Calculations on CHOH adsorbed on Rh(111) with a precoverage of 6.0 CO nm⁻² (A = 1.01 nm²) with rev-vdW-DF2 yield a net Bader charge on the adsorbate of -0.03 e, a work function change on adsorption of -0.47 eV and a highest harmonic wavenumber of the adsorbate of 3464 cm-1. Calculations on (benzene)(1,3-cyclohexadiene)ruthenium adsorbed on dried amorphous SiO2, with strained, exposed Si and 1.4 free OH per nm² (coverage 0.69 per nm², intact) with r2SCAN+rVV10 (remark: one small patch, and a learned potential made the glass; the surface is metastable, as it has a lower form) yield a net Bader charge on the adsorbate of 0.15 e and a vacuum level shift on adsorption of -2.04 eV. Calculations on H* on Ru(0001) with 5.9 pre-adsorbed O* per nm² (A = 1.02 nm²) with rev-vdW-DF2 yield a net Bader charge on the adsorbate of -0.20 e, a work function change on adsorption of -0.02 eV and a highest harmonic wavenumber of the adsorbate of 1220 cm-1. Calculations on Mo(acac)2 adsorbed on Mo(321) (acac: acetylacetonate) with rev-vdW-DF2 yield a net Bader charge on the adsorbate of -2.41 e, a work function change on adsorption (one adsorbate per 1.67 nm²) of -0.73 eV and a highest harmonic wavenumber of the adsorbate of 3071 cm-1. Calculations on Hf(NEtMe)4 adsorbed on Si(100)-(2×1), with one Cl on each dimer atom (molecular adsorption, coverage 0.42 nm⁻²) with r2SCAN+rVV10 (remark: the gap nearly closes, so it's sensitive to the cell and method) yield a net Bader charge on the adsorbate of 0.03 e and a vacuum level shift on adsorption of -0.05 eV. Calculations on W(110) with adsorbed CH2 with rev-vdW-DF2 yield a net Bader charge on the adsorbate of -0.83 e, a work function change on adsorption (one adsorbate per 1.14 nm²) of -0.18 eV and a highest harmonic wavenumber of the adsorbate of 2994 cm-1. Calculations on Ir(CH3C(O)CC(CH3)O)(CO)2 adsorbed on Ir(111) precovered with 5.0 O per nm² (A = 1.61 nm²) with rev-vdW-DF2 yield a net Bader charge on the adsorbate of -0.24 e, a work function change on adsorption of -1.03 eV and a highest harmonic wavenumber of the adsorbate of 3079 cm-1. Calculations on pyridine adsorbed on bare α-Al2O3(0001) (molecular adsorption, coverage 0.73 nm⁻²) with r2SCAN+rVV10 yield a net Bader charge on the adsorbate of 0.03 e and a vacuum level shift on adsorption of -1.20 eV. Calculations on CdMe2 adsorbed on bare Cu(111) (molecular adsorption, coverage 1.14 nm⁻²) with r2SCAN+rVV10 (remark: at best metastable, as a reacted form is lower in r2SCAN+rVV10) yield a net Bader charge on the adsorbate of -0.03 e and a work function change on adsorption of -0.40 eV. Calculations on HBr adsorbed on the clean m-HfO2(-111) surface (molecular adsorption, coverage 0.76 nm⁻²) with r2SCAN+rVV10 (remark: at best metastable, as a reacted form is lower in r2SCAN+rVV10) yield a net Bader charge on the adsorbate of 0.04 e and a vacuum level shift on adsorption of -0.33 eV.